Relaxed structures from a DFT study of interstitial O near the interface of orthorhombic Hf0.5Zr0.5O2(100) on amorphous SiO2

They can include metastable forms and reference structures, such as a clean host or a free molecule. Learned potentials proposed many of the starting structures, and made any amorphous part.

A periodic cell (Hf50O349Si74Zr50, charge -2), relaxed in HSE06:
523
Lattice="11.3553 11.343 0 -11.2586 11.343 0 0 0 25.8547" pbc="T T T"
O -1.611 7.969 0.015
O -1.548 19.311 0.039
O -0.11 10.233 0.051
O 2.962 17.333 0.084
O -0.033 21.568 0.065
O 2.89 5.989 0.16
O 4.963 7.636 0.241
O -6.344 7.653 0.24
O 7.278 8.844 0.25
O -4.507 12.404 0.194
O 6.807 12.392 0.168
O 0.356 6.772 0.313
O -4.027 8.848 0.259
O -1.937 13.23 0.283
O 9.377 13.212 0.274
O 0.439 18.131 0.305
O -8.835 10.916 0.381
O 2.443 10.911 0.371
O -6.353 15.471 0.412
O 4.982 15.485 0.357
Zr -2.188 4.114 0.957
Hf 1.099 4.967 0.973
Zr 2.446 13.149 0.965
Zr -8.843 13.166 0.969
Zr -2.123 15.472 0.961
Hf 1.214 16.35 1.016
Hf -7.736 9.295 1.095
Hf 3.561 9.3 1.087
Zr -0.014 8.575 1.214
Zr 0.054 19.915 1.233
Zr 4.652 5.832 1.311
Zr -4.481 10.679 1.305
Zr 6.842 10.683 1.298
Hf 5.961 14.126 1.338
Zr 4.697 17.172 1.277
Hf -3.082 7.388 1.406
Hf -0.809 11.93 1.443
Hf 10.518 11.936 1.449
Hf -5.345 14.12 1.378
Hf -3.031 18.738 1.407
O -0.392 3.7 1.842
O -2.524 10.746 1.754
O 8.798 10.745 1.752
O -7.015 12.948 1.787
O 4.292 12.965 1.763
O -4.713 6.204 1.857
O 1.862 8.445 1.881
O -0.339 15.082 1.863
O -4.667 17.547 1.875
O 1.933 19.785 1.884
O 2.016 3.398 2.446
O -5.995 10.053 2.416
O 5.313 10.085 2.406
O -3.571 14.666 2.438
O 2.043 14.702 2.435
O 7.723 14.661 2.407
O 0.94 1.082 2.458
O 0.961 12.414 2.455
O 3.135 16.884 2.508
O -2.41 5.599 2.58
O -1.405 7.916 2.562
O -2.378 16.956 2.594
O -1.366 19.278 2.574
O 3.201 5.576 2.657
O -7.142 7.861 2.691
O 4.154 7.911 2.667
O -0.296 10.216 2.691
O 6.517 12.362 2.739
O -0.225 21.569 2.699
O -4.795 12.355 2.761
O 0.71 6.139 2.922
O 7.479 8.71 2.949
O 5.317 15.432 2.943
O 0.724 17.524 2.927
O -3.822 8.682 2.958
O -8.286 10.728 3.009
O 3.011 10.728 3.004
O -5.965 15.393 3.002
O -1.514 1.63 3.099
O -1.473 12.981 3.094
Zr 0.252 2.842 3.628
Zr 2.426 7.317 3.625
Zr -6.672 11.829 3.635
Zr 4.641 11.849 3.612
Zr 0.283 14.187 3.621
Zr -4.235 5.119 3.651
Zr -2.056 9.689 3.736
Zr 9.266 9.705 3.735
Zr -4.203 16.463 3.664
Zr 2.482 18.645 3.652
Hf 3.459 15.392 3.94
Hf 3.431 4.073 4.03
Hf -0.991 6.293 4.024
Hf -5.662 8.545 4.01
Hf 5.65 8.595 3.978
Hf -10.038 10.875 3.994
Hf 1.249 10.867 3.975
Hf -3.312 13.162 4.031
Hf 7.983 13.173 4.03
Hf -0.974 17.662 4.023
O 3.494 13.3 4.386
O -0.952 4.244 4.524
O -5.452 6.494 4.49
O 5.832 6.537 4.471
O 1.25 8.783 4.48
O -3.181 11.129 4.525
O 8.108 11.115 4.527
O -7.733 13.335 4.46
O -0.901 15.61 4.541
O 1.339 20.143 4.504
O 0.52 1.278 5.018
O -1.685 8.1 5.043
O -6.223 10.326 5.027
O 5.065 10.359 5.027
O 0.551 12.619 5.028
O 7.388 14.932 5.024
O 2.849 17.09 4.987
O 2.761 5.813 5.119
O -3.952 14.911 5.064
O -1.693 19.451 5.059
O 1.694 3.541 5.236
O -2.802 5.85 5.217
O 1.707 14.885 5.187
O -2.781 17.176 5.23
O -7.319 8.033 5.331
O 3.953 8.084 5.268
O -0.586 10.385 5.276
O 6.262 12.677 5.335
O -0.514 21.723 5.265
O -5.051 12.64 5.354
O -4.251 8.877 5.624
O 0.206 6.536 5.708
O 6.96 8.811 5.66
O 2.414 11.042 5.704
O -8.785 11.102 5.692
O -2.069 13.386 5.747
O 9.221 13.378 5.747
O 4.707 15.481 5.66
O -6.557 15.617 5.707
O 0.267 17.92 5.677
Zr 2.336 13.134 6.237
Zr -2.23 4.088 6.3
Zr 4.571 6.351 6.294
Zr 0.1 8.647 6.264
Zr -4.43 10.895 6.293
Zr 6.86 10.904 6.297
Zr -8.948 13.127 6.292
Zr -2.145 15.429 6.313
Zr 0.129 19.998 6.286
Zr 4.678 17.501 6.38
Hf -3.123 7.488 6.58
Hf -7.639 9.644 6.624
Hf 3.64 9.691 6.623
Hf -0.877 12 6.629
Hf 10.393 11.977 6.612
Hf 1.372 16.485 6.587
Hf -3.14 18.788 6.604
Hf 1.356 5.128 6.662
Hf -5.397 14.235 6.672
Hf 5.802 14.149 6.774
O 4.154 12.815 6.989
O -4.786 6.461 7.093
O 1.93 8.534 7.117
O 8.721 10.764 7.127
O -4.835 17.593 7.113
O -0.373 3.99 7.157
O -2.606 10.891 7.183
O -7.12 13.133 7.191
O -0.302 15.309 7.181
O 1.943 20.021 7.165
O 2.967 17.302 7.445
O 0.805 1.143 7.57
O 5.393 10.202 7.65
O -5.891 10.268 7.639
O 0.9 12.518 7.62
O -1.363 19.31 7.638
O 3.145 5.656 7.689
O -1.372 7.992 7.65
O -3.63 14.796 7.718
O 7.577 14.827 7.716
O -2.513 5.713 7.828
O -0.246 10.254 7.83
O -2.485 17.041 7.844
O -0.227 21.579 7.833
O 1.973 3.397 7.946
O 4.266 7.974 7.876
O 6.721 12.31 7.907
O 2.152 14.77 7.908
O -7.048 8.041 7.966
O -4.73 12.53 7.994
O 5.076 16.173 8.107
O 0.767 6.273 8.337
O 7.519 8.578 8.332
O -3.752 8.677 8.316
O 0.744 17.613 8.326
O -1.579 1.797 8.399
O 3.046 10.763 8.392
O -8.222 10.893 8.359
O -1.464 13.14 8.426
O -6.011 15.329 8.421
O 5.271 13.995 8.796
Zr 0.146 2.883 8.935
Zr -4.383 5.324 8.851
Zr 2.497 7.441 8.876
Zr -2.062 9.774 8.892
Zr 9.227 9.757 8.888
Zr 4.789 11.986 8.91
Zr -4.325 16.584 8.915
Zr 2.531 18.75 8.87
Zr -6.513 12.008 8.955
Zr 0.303 14.254 8.954
Hf -10.068 10.81 9.13
Hf -1.086 6.448 9.183
Hf 1.218 10.848 9.18
Hf -1.052 17.779 9.18
Hf 3.415 4.048 9.347
Hf 5.698 8.737 9.295
Hf -5.581 8.756 9.292
Hf -3.305 13.298 9.35
Hf 7.893 13.298 9.35
Hf 3.669 15.159 9.385
O 1.207 8.776 9.649
O 5.706 6.63 9.695
O 1.27 20.123 9.667
O -0.964 4.392 9.818
O -5.465 6.751 9.772
O -0.917 15.706 9.838
O -2.976 11.319 9.99
O 8.364 11.294 9.995
O -7.702 13.337 10.004
O 0.668 1.221 10.067
O 0.626 12.572 10.148
O 3.451 13.114 10.089
O -1.693 8.185 10.232
O -6.126 10.509 10.246
O 2.879 17.133 10.173
O -1.651 19.516 10.24
O 2.739 5.844 10.254
O 5.207 10.506 10.256
O -2.859 6.012 10.392
O -0.591 10.388 10.373
O -3.949 15.077 10.404
O 7.353 15.109 10.394
O -2.842 17.33 10.407
O -0.516 21.733 10.359
O 1.615 3.557 10.629
O -7.401 8.223 10.604
O 3.898 8.226 10.565
O -5.044 12.83 10.644
O 1.692 14.868 10.622
O 6.376 12.775 10.78
O 7.032 8.967 10.947
O 0.024 6.584 11.005
O -4.254 9.023 10.973
O -6.589 15.673 11.047
O 0.1 17.922 10.99
O -2.13 2.252 11.098
O -9.016 10.856 11.116
O 4.784 15.622 11.055
O 2.18 10.799 11.187
O -2.115 13.585 11.16
Zr 4.459 6.421 11.446
Zr 0.137 8.69 11.445
Zr 4.54 17.762 11.413
Zr 0.183 20.032 11.441
Zr -2.262 4.306 11.455
Zr -9.084 12.899 11.496
Zr -2.204 15.639 11.486
Hf 9.995 11.775 11.622
Zr 2.17 12.851 11.594
Zr 6.732 10.949 11.745
Zr -4.561 11.005 11.691
Hf -1.286 11.782 11.66
Hf 1.228 5.279 11.841
Hf -3.081 7.579 11.824
Hf 1.317 16.604 11.783
Hf -3.019 18.917 11.828
Hf -5.349 14.413 12.101
O -4.905 6.359 12.182
O 6.388 6.398 12.161
Hf 6.011 14.371 12.153
O 1.813 8.228 12.315
Hf -7.947 9.505 12.306
Hf 3.328 9.502 12.34
O 1.854 19.622 12.325
O -0.442 4.013 12.498
O -0.386 15.362 12.503
O 0.26 1.502 12.563
O -2.854 11.168 12.616
O 8.456 11.17 12.625
O 0.254 12.849 12.662
O 2.999 5.827 12.831
O 3.06 17.179 12.779
O -1.422 8.204 12.874
O -0.349 10.348 12.945
O -1.37 19.549 12.883
O -0.313 21.705 12.928
O -2.512 5.82 12.982
O 3.463 12.29 13.041
O -7.807 12.363 12.977
O -2.472 17.17 12.993
O -6.145 10.42 13.082
O 5.145 10.386 13.126
O -5.193 12.642 13.145
O -6.676 7.728 13.197
O 4.614 7.744 13.197
O 6.096 12.609 13.227
O -3.807 15.179 13.234
O 1.886 3.283 13.265
O 1.933 14.609 13.28
O 7.543 15.149 13.259
Si 0.273 2.88 13.379
Si 0.309 14.256 13.428
O -4.011 8.279 13.544
O 7.285 8.319 13.524
Si -5.188 7.227 13.583
Si 6.111 7.262 13.569
O -6.731 14.784 13.57
O 4.57 14.752 13.564
O 0.862 17.19 13.718
O 0.792 5.854 13.769
Si 4.803 11.835 13.834
Si -6.485 11.872 13.778
Si -0.989 9.299 14.01
Si -0.935 20.66 14.005
Si -3.46 5.171 14.142
Si -3.441 16.523 14.139
O 2.693 9.849 14.212
O -8.581 9.879 14.193
Si 2.264 6.13 14.316
Si 2.326 17.492 14.269
Si 3.156 3.52 14.369
Si 3.21 14.865 14.375
O -4.79 6.019 14.636
O -4.756 17.398 14.621
O -0.275 2.682 14.837
O 0.275 8.74 14.834
O 0.338 20.12 14.824
O -0.22 14.084 14.898
O -2.12 9.615 15.125
O 9.188 9.614 15.125
O 2.955 16.264 15.13
O 2.884 4.895 15.167
O 2.494 7.435 15.219
Si 1.845 8.924 15.2
O 2.545 18.796 15.176
Si 1.915 20.296 15.171
O -6.508 12.023 15.41
O -2.578 5.006 15.488
O 4.756 11.992 15.466
O -8.399 13.714 15.478
O 2.904 13.738 15.504
O -2.564 16.345 15.486
O -10.91 11.651 15.973
O 0.405 11.665 15.991
Si -0.246 1.787 16.173
Si -0.197 13.14 16.205
Si -7.164 13.181 16.363
Si 4.126 13.183 16.393
O -1.799 7.378 16.481
O -6.199 14.491 16.542
O -1.748 18.711 16.462
Si -2.107 8.967 16.62
O -1.748 12.943 16.611
O 9.558 12.952 16.587
O 5.114 14.477 16.556
Si -2.053 20.301 16.616
Si -1.896 5.789 16.735
O 1.752 9.552 16.714
Si -1.86 17.125 16.727
O 1.818 20.909 16.699
O -0.495 5.051 17.081
O -0.466 16.373 17.073
Si 0.58 21.853 17.138
Si 0.528 10.514 17.151
O 0.544 2.662 17.28
O 0.586 13.993 17.331
O -3.533 9.173 17.419
O 7.781 9.153 17.424
O -0.882 9.719 17.391
O -3.769 14.408 17.352
O 7.543 14.404 17.367
O -0.824 21.046 17.386
Si -5.232 14.919 17.759
Si 6.08 14.912 17.772
O -7.595 12.75 17.874
O 3.687 12.772 17.905
Si -2.555 13.517 17.879
Si 8.768 13.513 17.869
Si -0.211 3.826 18.113
O -2.69 5.565 18.11
Si -0.182 15.17 18.132
O -2.648 16.919 18.107
O -5.181 16.495 18.153
O 6.129 16.491 18.157
O 0.832 11.344 18.512
O -10.502 11.371 18.491
O -1.551 3.101 18.704
O -3.144 12.279 18.714
O 8.197 12.261 18.694
O -1.527 14.453 18.72
Si -4.233 8.923 18.885
Si 7.073 8.915 18.89
Si -3.985 5.81 19.002
Si -3.941 17.152 19.004
O -5.716 14.091 19.057
O 5.593 14.091 19.074
O -5.842 9.075 19.185
O 5.462 9.061 19.191
O 0.682 4.321 19.338
O -4.007 7.384 19.269
O 7.297 7.38 19.29
Si -7.025 13.193 19.342
Si 4.28 13.201 19.367
O 0.708 15.676 19.352
O 1.287 6.89 19.691
O 1.356 18.231 19.686
O -3.509 9.947 19.905
O 7.79 9.948 19.905
Si 0.323 10.941 19.99
Si -2.8 11.388 20.01
Si 8.513 11.383 20.004
O 0.669 20.712 19.978
Si 0.373 22.28 19.972
O 0.587 9.368 20.054
O -6.574 11.878 20.138
O 4.73 11.878 20.148
O -1.232 11.209 20.154
O 10.076 11.179 20.181
O -3.858 5.072 20.426
Si 1.175 5.427 20.374
O -8.198 8.694 20.449
O 3.096 8.701 20.428
O -7.976 14.004 20.39
O 3.339 14.009 20.425
O -3.81 16.406 20.422
Si 1.21 16.778 20.385
Si 1.558 8.222 20.574
Si -6.594 8.799 20.618
Si 4.7 8.789 20.62
Si 1.611 19.572 20.557
O 2.646 5.094 20.916
O 2.668 16.431 20.948
O -10.246 11.739 21.145
O 1.052 11.768 21.15
O -6.18 15.675 21.249
O -3.278 12.198 21.296
O 8.018 12.218 21.267
O 5.117 15.711 21.254
Si 3.559 3.893 21.442
O 5.215 7.448 21.367
O -6.044 7.465 21.351
Si 3.607 15.249 21.468
O 0.203 5.513 21.669
O 5.067 9.94 21.701
O -6.231 9.951 21.7
Si -6.576 11.515 21.72
Si 4.728 11.506 21.727
Si -4.673 15.951 21.706
Si 6.631 15.962 21.709
O 0.218 16.892 21.661
O 1.052 7.939 22.088
O 1.048 19.328 22.059
O -4.012 14.594 22.254
O 7.273 14.595 22.254
O -7.996 11.759 22.386
O 3.308 11.753 22.393
Si -4.019 13.001 22.447
Si 7.285 13.001 22.436
O -5.52 12.42 22.539
O 5.791 12.402 22.547
Si -9.57 11.969 22.581
Si 1.737 11.987 22.584
O -4.779 5.776 22.842
Si 0.463 6.616 22.838
O -4.743 17.109 22.837
Si 0.487 18 22.823
Si -5.801 7.037 22.898
Si 5.482 7.016 22.909
O 3.328 3.652 23.029
O 3.395 15.009 23.057
O 1.372 2.101 23.164
O 1.431 13.464 23.168
O 4.163 18.053 23.621
O 4.11 6.663 23.662
O -0.894 6.751 23.691
O -10.069 10.893 23.691
O 1.219 10.906 23.682
O -0.853 18.116 23.702
O -5.105 8.227 23.765
O 6.18 8.215 23.763
O -3.186 12.74 23.808
O 8.138 12.733 23.785
O 1.69 17.618 23.803
O 1.639 6.225 23.851
Si 2.48 2.828 24.147
Si 2.534 14.184 24.164
Si 2.901 18.314 24.638
Si 2.849 6.938 24.679
O -7.965 13.066 24.972
O 3.334 13.058 24.974
O 2.695 8.465 25.167
O 2.753 19.832 25.157
Si -1.105 6.43 25.286
Si -5.411 8.682 25.27
Si 5.888 8.671 25.271
Si -10.149 11.069 25.283
Si 1.132 11.076 25.273
Si -3.326 13.247 25.312
Si 7.996 13.231 25.292
Si -1.037 17.778 25.298
O 1.857 3.564 25.502
O -0.614 4.791 25.54
O 1.915 14.908 25.527
O 7.511 14.733 25.634
O -0.552 16.151 25.56
O -6.076 10.107 25.653
O 5.219 10.093 25.653
O -3.809 14.747 25.662
O 0.598 1.191 25.792
O -2.653 5.884 25.826
O 0.626 12.54 25.786
O -2.6 17.237 25.834
